Simulation summary

* one adsorbed Pd atom at a B-type step (triangular, {111}-like step face) on Pd(111): GGA-PBEsol (remark: the program warned about an electronic state) nearest-neighbor Pd distance at the step foot 2.58 Å, atoms-in-molecules (Bader) charge at the step foot 0.00 e, magnitude of the Hirshfeld-partitioned spin moment at the step foot 0.00 μ_B
* cubic yttrium oxide (Ia-3, #206), V_{O}–Ca_{Y} complex, most stable configuration of each charge state: HSE (remark: not checked against measurements) change in charged-state formation energy at E_F = VBM, q = +1, hydrostatic ΔV/V = -1.5% 47 meV, change in charged-state formation energy at E_F = VBM, q = +1, hydrostatic ΔV/V = +1.5% -56 meV, E_f(ε) − E_f(0) for charge state q = +1 with E_F at the VBM, biaxial strain ε = -2% in the (001) plane, most favorable orientation 28 meV, E_f(ε) − E_f(0) for charge state q = +1 with E_F at the VBM, biaxial strain ε = +2% in the (001) plane, most favorable orientation -91 meV, E_form(ε = -1%) − E_form(ε = 0), uniaxial σ ∥ [110], q = +1, E_F = E_V, lowest-energy orientation -2 meV, E_form(ε = +1%) − E_form(ε = 0), uniaxial σ ∥ [110], q = +1, E_F = E_V, lowest-energy orientation -26 meV
* amorphous SiO2 with 4.1 × 10¹⁴ F atoms/cm², etch step (*O)SiF3 + HF(g) + NH3(g) → *OH + NH3(g) + SiF4(g) (HF breaking the last Si-O back bond, with NH3 as the proton's relay; once the site has reacted with 2 HF), scission of the 1.60 Å bond at the Si with starting bonds Si-F 1.56, 1.57, 1.57 Å and Si-O 1.60 Å, in-plane cell area 1.45 nm²: rev-vdW-DF2//r2SCAN+rVV10 (remark: r2SCAN+rVV10 missed its lab check on barriers; a barrierless path may exist; a higher saddle may lie on the way; a proton is already shared or passed in the adsorbed state; one patch of a glass that a learned potential made; one site of one small amorphous model; the saddle covers only a later part of the step; the surface is metastable, as it has a lower form) activation energy E_a with respect to the adsorbed reactant state 0.74 eV, ΔE_overall (maximum of later-state minus earlier-state energy, incl. desorption) 1.34 eV
* β-silicon nitride (P6_3/m, #176), Rh_{Si}, charge 0, spin 1/2, about Cs symmetry, nucleus: Si with 4 N at 1.71 to 1.75 Å, 2.96 Å from the atom with the most spin, mean of 2 alike: HSE Voronoi spin population of the atom 0.003 electrons, spin-up minus spin-down s occupation in the atom's PAW sphere 0.001 electrons, local p-channel spin population (PAW-sphere projection) 0.001 electrons, N_d↑ − N_d↓ in the atom's PAW sphere 0.001 electrons